Simulation summary

r²SCAN molecular dynamics predicts that the recoil ejection of SiF from the surface of Si(111) with one Si-Cl bond per outermost atom, of which 7.8 per nm² are converted to Si-F (center-of-mass impulse on SiF along the outward normal, with its Si atom 1.61 Å below the highest atom and 3 Si-Si bonds to the substrate, cell area 1.15 nm², T = 0 K) (remark: this method missed its lab check on differences between elements' cohesive energies; the threshold for a recoil of one of its atoms alone could be quite different) has a recoil energy at the ejection threshold of 7.30 eV and a ratio of the threshold recoil energy Tth to the fixed-atom removal energy E_rem of 1.20. PBE0-D3(BJ) predicts that the gas-phase reaction ScBr3 → ScBr2 + Br (remark: not checked against measurements) has a 298 K enthalpy of reaction of 422.6 kJ mol⁻¹ and a ΔrS(298 K, 1 bar) of 138 J/(mol K). r²SCAN+rVV10 predicts that the reaction O-H* + Zr(NMe2)4 → O-Zr(NMe2)3* + HNMe2 (first ligand exchange) on hydroxylated β-Ga2O3(010), with 5.8 terminal OH and 5.8 bridging OH per nm² (1.37 nm² cell) (remark: not checked against measurements; other bonds change too) has an energy change on going from the separated reactants to the separated products of -1.72 eV, a product-complex energy relative to the separated reactants (products adsorbed, not yet desorbed) of -2.69 eV and an E_des of the gaseous product of 0.97 eV. RPBE on r²SCAN+rVV10 geometries predicts that a polar tetragonal (P4mm) PbTiO3(001) slab between the (001) faces of two short-circuited platinum electrodes (17 cation planes thick, ending in TiO2, fcc Pt strained to fit the film, abrupt single-domain model) (remark: the same calculation in r2SCAN+rVV10 missed its lab check; a band edge may be pinned at the Fermi level; includes any change in the interface's bonding) has an electron barrier change ΔΦn upon polarization switching (away from the electrode minus toward it) of 0.48 eV. rev-vdW-DF2 predicts that the elementary step Ta(CH3)2NCl2(ad) → Ta(CH3)NCl2(ad) + CH3(ad) on ε-TaN(10-11) terminated by N atoms (remark: this method missed its lab check) has an activation energy from the adsorbed reactant of 0.37 eV. r²SCAN+rVV10 gives a slab model of the tetragonal Hf0.5Zr0.5O2 (110) surface (P42/nmc, free-standing, 2 cation layers) (indexed using lattice parameters 3.6, 3.6 and 5.2 Å, Hf planes alternating with Zr planes, 2 exchange(s) of type O → 2 F per 26 Å² on each of the two surfaces) (remark: not checked against measurements; the film left that phase as it relaxed, and what it became depends on the search) an average cation Bader charge in cation layer 1 from the surface (averaged over both surfaces) of 2.77 e. transition-state theory on HSE06-D3(BJ)//r²SCAN+rVV10 gives the reaction O-H* + Ru(EtCp)2 → O-Ru(EtCp)* + EtCpH (Ru(EtCp)2 = bis(ethylcyclopentadienyl)ruthenium) at a full inhibitor layer of benzoic acid (bound by PhCOOH + OH* → C7H5O2* + H2O; 0.7 per nm²) on methylated a-SiO2 (SiOCH model) with 2.8 Si-CH3 and 1.4 OH per nm² (A = 1.45 nm², P = 10 Pa) (remark: not checked against measurements; an unconfirmed saddle; one patch of a glass that a learned potential made; the slab may have a lower form; with estimated vibrations) an Ea(from adsorbed state, 250 °C) in the Arrhenius rate law of 2.53 eV, a log10 of the rate constant from the adsorbed state in s⁻¹ at 250 °C of -11.1, a lg(k_rev/s⁻¹), T = 250 °C of 9.3 and a log10 of the reaction probability at 250 °C of -22.7. RPBE gives manganese at a Σ5 (001) twist grain boundary in face-centered cubic rhodium (solute coverage of 1.38 nm⁻²) (remark: the same calculation in r2SCAN missed its lab check; the functionals disagree on the sign) a segregation energy at the most stable site, relative to the most stable site in bulk Rh (negative = bound) of -0.08 eV. transition-state theory on rev-vdW-DF2//r²SCAN+rVV10 predicts that the ligand transfer F* + SiCl2(CH3)2 → Cl* + SiFCl(CH3)2, which hands Cl to a top Hf atom (originally bonded to 5 F and 3 O) on F-covered monoclinic HfO2(-111), 18.3 F atoms/nm² (surface area of 1.31 nm² per cell) (remark: r2SCAN+rVV10 missed its lab check on barriers; a lower path may exist; the starting site has a lower form; the surface is metastable, as it has a lower form) has a log10 r (r in s⁻¹ per free site) from the gas phase at 1 Torr, 150 °C of -11.9, a log10 r (r in s⁻¹ per free site) from the gas phase at 1 Torr, 250 °C of -9.6, a log10 r (r in s⁻¹ per free site) from the gas phase at 1 Torr, 350 °C of -8.0, a common logarithm of the elementary-step rate constant in s⁻¹ at 150 °C, referenced to the adsorbed state of -4.7, a common logarithm of the elementary-step rate constant in s⁻¹ at 250 °C, referenced to the adsorbed state of -1.6 and a common logarithm of the elementary-step rate constant in s⁻¹ at 350 °C, referenced to the adsorbed state of 0.6. r2SCAN meta-GGA predicts that S substituting for Si at the coincidence interface of C54 TiSi2(001) with Si-terminated 3C-SiC(111) (solute coverage of one atom per 0.59 nm², surface unit cells matched 3:7, relative rotation 10.7°, 1.6% and 1% strain on SiC, a < b < c setting) (remark: this method missed its lab check; an idealized interface, with no sites tried inside the SiC) has an effect of solute on work of separation, per solute atom, Rice-Wang (positive = cohesion-enhancing, negative = embrittling), TiSi2-side fracture surface carrying the solute of -1.17 eV and a shift in the work of separation per unit interface area due to segregation, for cleavage leaving the solute on TiSi2 of -0.32 J/m2. ωB97M-V//ωB97X-D3(BJ) predicts that gaseous GeH2Me (name: dihydrido(methyl)germanium) has a Ge 4p character of the orbital vacated on vertical ionization of 73 %, a Ge 4s character of the orbital vacated on vertical ionization of 10 %, a H 1s character of the orbital vacated on vertical ionization of 9 %, a C 2p character of the orbital vacated on vertical ionization of 4 % and an rms radius of the hole orbital for vertical ionization of 1.6 Å. HSE06 hybrid DFT predicts that Nb on Mo's site beside O on S's site in free-standing monolayer 2H-MoS2 (remark: such values missed their lab check) has a trap level Et − Ev (+1/0) of -0.21 eV, a donor ionization energy (+1/0) of 2.43 eV, a (+1/0) transition level referenced to vacuum of -6.58 eV, an acceptor ionization energy (0/-1) of 0.77 eV, a trap depth Ec − Et (0/-1) of 1.45 eV and a (0/-1) transition level referenced to vacuum of -5.60 eV. r²SCAN-D4//ωB97X-D3(BJ) gives gaseous GeF (name: fluorogermylidyne radical) (remark: not checked against measurements) a vertical ionization energy of 7.72 eV, an adiabatic ionization energy of 7.63 eV, a VEA of 1.05 eV, an adiabatic EA of 1.12 eV and an anion VDE of 1.21 eV. optB88-vdW//r²SCAN+rVV10 gives (dimethylamino)trimethylsilane adsorbed on hydroxylated rutile SnO2(110), with 4.7 terminal OH and 4.7 bridging OH per nm² (1.29 nm² cell) (remark: not checked against measurements; a lower, reacted state exists; sensitive to the slab's thickness) an adsorption energy for molecular (undissociated) adsorption, negative if favourable of -0.92 eV. HSE06 hybrid DFT gives a Mg dopant on a Nb site (Mg_Nb) in trigonal lithium niobate (Δμi = 0 for all elements, relative to the elemental phases) (remark: a hybrid suits this metal reservoir poorly; not checked against measurements) a defect formation enthalpy with the Fermi energy at midgap of 4.74 eV, a thermodynamically stable charge state at EF = E_VBM + Eg/2 of -3 e, an E_f(q = +2, EF = E_VBM) of 3.90 eV, an E_f(q = +1, EF = E_VBM) of 5.08 eV and an E_f(q = -3, EF = E_VBM) of 12.58 eV. scalar-relativistic MP2 predicts that the Fe + Nb system (two neutral atoms in free space) (head-on approach along the lowest potential curve found, at the stated c.m. energy) (remark: not checked against measurements; less sure, as one determinant describes the pair poorly; far from CCSD(T), as second order isn't enough) has a r_min(E = 1 eV) of 1.363 Å, a r_min(E = 3 eV) of 1.342 Å, a r_min(E = 10 eV) of 1.283 Å and a r_min(E = 30 eV) of 1.170 Å. scalar-relativistic MP2 predicts that the He + Hf system (two neutral atoms in free space) (lowest-lying state found, measured from the free-atom dissociation limit) (remark: not checked against measurements; lacks spin-orbit coupling, which matters here) has an interaction energy ΔE_int at 3.25 Å of 0.064 eV. HSE06 on r²SCAN geometries predicts that a Ga atom (bonded to 4 O; 3.28 Å from the defect) at interstitial H (charge -1; as H on metal; nearest metals Ga at 1.6 Å, In at 1.8 Å, Ga at 3.3 Å, In at 3.3 Å and In at 3.5 Å) in amorphous InGaO_x (In/Ga = 1/1) (remark: such values missed their lab check; a learned potential made the glass; usually not the lowest form at this charge; includes a lasting rearrangement of the glass) has a ⁷¹Ga NMR quadrupolar coupling parameter C_Q of -13.1 MHz. r2SCAN meta-GGA predicts that an O vacancy holding one H in amorphous Ga-Zn oxide (Ga:Zn = 1:1) (remark: a learned potential made the glass; not checked against measurements) has a site-to-site spread (SD) of the lowest single-jump barrier, metal-site H to OH, q = +1 of 0.26 eV and a lowest single-hop barrier, standard deviation over sites (q = +1, H moves among the metals) of 0.77 eV. rev-vdW-DF2 predicts that TiI on the Si-terminated C49-TiSi2(021) surface (a < c < b) (remark: this method missed its lab check) has a formation energy (reference species: Ti(s), HI(g), H2(g)) of -2.65 eV. B2GP-PLYP-D3(BJ)//ωB97X-D3(BJ) predicts that the gas-phase dissociative ionization e⁻ + BH3(NCMe) → BH3 + MeCN⁺ + 2 e⁻ (NCMe: acetonitrile) (remark: not checked against measurements) has a thermochemical threshold Eth(0 K) of 12.86 eV. scalar-relativistic r²SCAN gives the Be + La system (two neutral atoms in free space) (lowest-lying state found, measured from the free-atom dissociation limit) (remark: not checked against measurements; r2SCAN's free La atom has a configuration that isn't the lowest in CCSD(T)) an interaction energy ΔE_int at 1.3 Å of 15.22 eV, an interaction energy ΔE_int at 1.4 Å of 9.998 eV, an interaction energy ΔE_int at 1.5 Å of 6.650 eV, an interaction energy ΔE_int at 1.6 Å of 4.540 eV, an interaction energy ΔE_int at 1.8 Å of 1.919 eV and an interaction energy ΔE_int at 2 Å of 0.369 eV. ωB97M-V//ωB97X-D3(BJ) gives Cl loss from TaCl5(OH2)⁺ to give TaCl4(OH2)⁺ in the gas phase (remark: not checked against measurements) a dissociation energy (T = 0 K) of 0.66 eV. r2SCAN meta-GGA gives one added water molecule (whole or as two hydroxyls) in amorphous In-Ga oxide (In:Ga = 1:5) (at a site beside a void where it rests at charge 0 as two hydroxyls, with O bonded to Ga at 1.88 Å, Ga at 1.90 Å, and O bonded to Ga at 1.96 Å, Ga at 2.10 Å, Fermi level at the conduction band minimum, against water vapour) (remark: a learned potential made the glass; not checked against measurements, and a related check on crystals missed; without dispersion; one site in one model) a charged-state formation energy (q = 0) of -1.27 eV. ωB97X-D3(BJ) predicts that the transition state of the gas-phase reaction CoCp(CO)2 + Si(NH2)4 → Co(NHSi(NH2)3)(CO)2 + CpH (singlet path; second reactant: a molecular model of an amino group; surface modeled: silicon nitride) (remark: another of the model's groups binds in the highest saddle, which may lie too low) has a H-C distance (forming bond) of 1.36 Å and a Mayer bond index for the forming H-C bond of 0.57. ωB97X-D3(BJ) gives the transition state of the gas-phase ligand exchange TaF5 + SiH3N(CH3)2 → Ta(N(CH3)2)F4 + SiH3F (on the singlet potential energy surface) a Si-F distance (forming bond) of 1.71 Å and a Mayer bond index for the forming Si-F bond of 0.73. r²SCAN ΔSCF predicts that a Ga dopant on a Mg site (Ga_Mg) in MgO (magnesium oxide) (charge -1, atom: O with 5 Mg at 1.95 to 2.11 Å and 1 Ga at 2.32 Å, 2.3 Å from the defect) (remark: such values missed their lab check) has an O 1s XPS chemical shift relative to the defect-free host of -1.28 eV, an initial-state component of the oxygen 1s XPS chemical shift, referenced to the defect-free host of -0.80 eV and a core-hole screening component of the oxygen 1s XPS chemical shift vs. the defect-free crystal of -0.48 eV. HSE06+rVV10 on r²SCAN+rVV10 geometries predicts that one tantalum atom on an unsupported, defect-free monolayer of GaSe (remark: the same calculation in r2SCAN+rVV10 missed its lab check; the highest hop lies on one face, not in the crossing) has a relative energy of the permeation transition state (reference: isolated atom) of -1.21 eV. ωB97X-D3(BJ) gives gaseous CF3CH2OH⁻ (doublet, in loosely held pieces, anion of: 2,2,2-trifluoroethanol) (remark: the ion is at best metastable) a least positive Hirshfeld partial charge among the fluorine atoms of -0.54 e, a most positive Hirshfeld charge on a single F atom of -0.10 e, a lowest Hirshfeld atomic spin density among the F atoms of 0.00 and a maximum Hirshfeld atomic spin population for F of 0.10. B2GP-PLYP-D3(BJ)//ωB97X-D3(BJ) predicts that gaseous PbOF2 (name: difluorooxolead) (remark: not checked against measurements) has a vertical ionization energy of 11.35 eV, an adiabatic ionization energy of 11.12 eV, a VEA of 2.57 eV and an adiabatic EA of 4.09 eV. transition-state theory on r²SCAN+rVV10 gives the reaction [C4H11O3P]* + Ru(tmm)(CO)3 → [C4H11O3P]Ru(tmm)(CO)2* + CO (Ru(tmm)(CO)3 = tricarbonyl(trimethylenemethane)ruthenium) at a full inhibitor layer of butylphosphonic acid (bound by BuPO3H2 → PC4H10O3* + ½ H2; 5.7 per nm²) on Ru (0001), bare (A = 1.57 nm², P = 10 Pa) (remark: not checked against measurements; from a constrained structure, not a true saddle; the reference layer relaxed to a lower form; with estimated vibrations) a log10 of the attempt frequency for reaction from the adsorbed state in s⁻¹ at 250 °C of 12.5 and a log10 of the rate constant from the adsorbed state in s⁻¹ at 250 °C of -50.8. r²SCAN + dilute-defect thermodynamics predicts that a Zr self-interstitial (Zr_i) in Zr3Al (Pm-3m, no. 221) (remark: not checked against measurements; a host atom left its site as it relaxed) has a low-temperature effective formation energy at exact stoichiometry of 4.30 eV.